Simulation summary

Compound & Space group & Case & Theory & Result \\
\hline
ZrW2O8 & Pmn21, #31 & - & HSE06 & lattice constant a 5.924 Å; lattice constant b 7.308 Å; lattice constant c 9.188 Å \\
WAs2 & C2/m, #12 & substitutional nitrogen on the arsenic site (6-fold site), 1 in 24 & r2SCAN & lattice constant a 9.088 Å; lattice constant b 3.329 Å; lattice constant c 7.728 Å; mean distance from the doped site to its 6 nearest neighbours 2.526 Å; change in volume per atom -0.474 % \\